{"compound": "CeZn5", "space_group": "P6/mmm", "system": "neutral H interstitial, 36-atom cell, Ce-rich", "method": "DFT (PBEsol)", "formation enthalpy [eV]": -0.22}
{"compound": "RhAgTe4", "space_group": "P2/m, #10", "system": "neutral tellurium-site vacancy (VTe) (3-fold site), vs. pure elements, 24 atoms/cell", "method": "MACE-MPA-0 (machine-learned potential)", "formation enthalpy [eV]": 1.12}
{"compound": "Ti2Ni3Cu", "space_group": "P-3m1, #164", "system": "neutral copper-site vacancy (VCu), vs. pure elements, 36 atoms/cell", "method": "vdW-DF2", "remark": "doubtful: it includes the strain energy of another functional's geometry", "formation enthalpy [eV]": 1.02}
{"compound": "RhPtAl2", "space_group": "Cmmm", "system": "neutral Al-on-Pt antisite, 32-atom cell, from the pure elements", "method": "r2SCAN meta-GGA", "formation enthalpy [eV]": 2.16}
{"compound": "CsNa2SbSe4", "space_group": "I-42m", "system": "neutral Cs vacancy, 32-atom cell, from the pure elements", "method": "SevenNet-0 (machine-learned potential)", "formation enthalpy [eV]": 3.08}
{"compound": "Mg3HfCo8", "space_group": "P3m1, #156", "system": "neutral magnesium on the cobalt site (MgCo) (site 3 of 4), vs. pure elements, 36 atoms/cell", "method": "r2SCAN+rVV10", "remark": "doubtful: it includes the strain energy of another functional's geometry", "formation enthalpy [eV]": 0.96}
{"compound": "NaPd3Si2", "space_group": "Imm2", "system": "neutral Si vacancy (site 2 of 2), 36-atom cell, from the pure elements", "method": "r2SCAN+SOC", "remark": "doubtful: it includes the strain energy of another functional's geometry", "formation enthalpy [eV]": 2.08}
{"compound": "K2CdPbO4", "space_group": "P2/m, #10", "system": "neutral interstitial hydrogen atom (H_i), vs. pure elements, 32 atoms/cell", "method": "MS0", "remark": "doubtful: it includes the strain energy of another functional's geometry", "formation enthalpy [eV]": 0.13}
{"compound": "SrIrIn2Ga2", "space_group": "Pmma, #51", "system": "neutral iridium-site vacancy (VIr), vs. pure elements, 24 atoms/cell", "method": "DFT (PBEsol)", "formation enthalpy [eV]": 1.78}
{"compound": "CsMg4PAs2", "space_group": "P4/mmm, #123", "system": "neutral cesium self-interstitial (Cs_i), vs. pure elements, 32 atoms/cell", "method": "SCAN+rVV10", "remark": "doubtful: it includes the strain energy of another functional's geometry", "formation enthalpy [eV]": 3.33}
{"compound": "Ba2Pd3AuSn4", "space_group": "P-4m2", "system": "neutral Sn vacancy (site 1 of 3), 30-atom cell, from the pure elements", "method": "HSE06 hybrid DFT", "remark": "doubtful: it includes the strain energy of another functional's geometry", "formation enthalpy [eV]": 1.79}
{"compound": "Ga7As5Sb2", "space_group": "Cm, #8", "system": "neutral antimony-site vacancy (VSb) (site 2 of 2), vs. pure elements, 42 atoms/cell", "method": "SevenNet-l3i5 (machine-learned potential)", "formation enthalpy [eV]": 1.78}
{"compound": "Zr3TiC2Sn2", "space_group": "P3m1, #156", "system": "neutral tin on the titanium site (SnTi), vs. pure elements, 32 atoms/cell", "method": "MACE-MPA-0 (machine-learned potential)", "formation enthalpy [eV]": 3.23}
{"compound": "V6WO12", "space_group": "R-3", "system": "neutral W-on-V antisite, 38-atom cell, from the pure elements", "method": "DFT (PBEsol)", "remark": "doubtful: the cell isn't fully relaxed", "formation enthalpy [eV]": 2.81}
{"compound": "ordered In0.6Al0.4Sb", "space_group": "Cm, #8", "system": "neutral indium on the aluminum site (InAl) (site 1 of 2), vs. pure elements, 30 atoms/cell", "method": "vdW-DF2", "remark": "doubtful: it includes the strain energy of another functional's geometry", "formation enthalpy [eV]": 0.84}
{"compound": "Ti2IrRh9", "space_group": "P4/mmm", "system": "neutral Ti-on-Ir antisite, 48-atom cell, from the pure elements", "method": "DFT (PBEsol)", "remark": "doubtful", "formation enthalpy [eV]": -2.68}
{"compound": "B3Si", "space_group": "Imma", "system": "neutral Si vacancy (site 2 of 2), 32-atom cell, B-rich", "method": "DFT-LDA", "remark": "doubtful: it includes the strain energy of another functional's geometry", "formation enthalpy [eV]": 3.35}
{"compound": "NaIn2GaF6", "space_group": "Fm-3m, #225", "system": "neutral interstitial lithium atom (Li_i), vs. pure elements, 40 atoms/cell", "method": "r2SCAN meta-GGA", "formation enthalpy [eV]": 0.43}
{"compound": "HInO2", "space_group": "P2_13, #198", "system": "neutral indium-site vacancy (VIn), vs. pure elements, 64 atoms/cell", "method": "r2SCAN+D4", "formation enthalpy [eV]": 8.56}
{"compound": "BeCu2I4", "space_group": "I-42m, #121", "system": "neutral beryllium self-interstitial (Be_i), vs. pure elements, 35 atoms/cell", "method": "PET-OMat-S+D3(BJ) (machine-learned potential)", "formation enthalpy [eV]": 2.00}
{"compound": "CuTiZrS4", "space_group": "Imma, #74", "system": "neutral copper-site vacancy (VCu), vs. pure elements, 28 atoms/cell", "method": "MACE-MPA-0 (machine-learned potential)", "formation enthalpy [eV]": 0.13}
{"compound": "ScTiCu4GaAl", "space_group": "P4/mmm, #123", "system": "neutral aluminum-site vacancy (VAl), vs. pure elements, 32 atoms/cell", "method": "r2SCAN meta-GGA", "formation enthalpy [eV]": 3.02}
{"compound": "Sc3Si5", "space_group": "P1", "system": "neutral Si vacancy (8-fold site), 32-atom cell, Si-rich", "method": "HSE06 hybrid DFT", "remark": "doubtful: it includes the strain energy of another functional's geometry", "formation enthalpy [eV]": 0.94}
{"compound": "Hf2Ta3Ge4", "space_group": "P2_1/c, #14", "system": "neutral germanium on the tantalum site (GeTa) (14-fold site), vs. pure elements, 36 atoms/cell", "method": "revTPSS", "remark": "doubtful: it includes the strain energy of another functional's geometry", "formation enthalpy [eV]": 3.51}
{"compound": "Au3Cu13", "space_group": "Amm2, #38", "system": "neutral interstitial boron atom (B_i), supercell of 32 atoms, under gold-rich conditions", "method": "r2SCAN meta-GGA", "formation enthalpy [eV]": 1.65}
{"compound": "CaAu8Al4", "space_group": "C2/m, #12", "system": "neutral aluminum self-interstitial (Al_i), vs. pure elements, 26 atoms/cell", "method": "HSE06 hybrid DFT", "remark": "doubtful: it includes the strain energy of another functional's geometry", "formation enthalpy [eV]": 0.50}
{"compound": "zinc titanium nitride", "space_group": "I-42d, #122", "system": "neutral zinc on the titanium site (ZnTi), vs. pure elements, 40 atoms/cell", "method": "AM05", "remark": "doubtful: it includes the strain energy of another functional's geometry", "formation enthalpy [eV]": 6.79}
{"compound": "TaFe2Sn", "space_group": "Fm-3m", "system": "neutral Sn-on-Ta antisite, 32-atom cell, from the pure elements", "method": "DFT (PBEsol)", "remark": "not the ground state", "formation enthalpy [eV]": 1.29}
{"compound": "Sc4PdAu2Ga", "space_group": "R-3m, #166", "system": "neutral palladium on the scandium site (PdSc) (14-fold site), vs. pure elements, 32 atoms/cell", "method": "DFT (PBEsol)", "formation enthalpy [eV]": 0.25}
{"compound": "Ba6RhSb2", "space_group": "P31m", "system": "neutral H interstitial, 27-atom cell, from the pure elements", "method": "HSE06 hybrid DFT", "remark": "doubtful: it includes the strain energy of another functional's geometry", "formation enthalpy [eV]": -0.79}
{"compound": "HfZrSnN", "space_group": "P-6m2, #187", "system": "neutral zirconium on the hafnium site (ZrHf), vs. pure elements, 32 atoms/cell", "method": "r2SCAN meta-GGA", "formation enthalpy [eV]": -0.27}
{"compound": "NiBiSe", "space_group": "P2_13, #198", "system": "neutral selenium on the bismuth site (SeBi), vs. pure elements, 24 atoms/cell", "method": "r2SCAN meta-GGA", "formation enthalpy [eV]": 0.24}